First-principles data

crystal	space group	system	method	theoretical bandgap energy [eV]
Ca2ZnSn(010)	Amm2, No. 38	4.4 Å thick	DFT-PBE	0.00
Ba5P4	Pnma	(001) surface, 8.4 Å film	DFT-PBEsol	0.86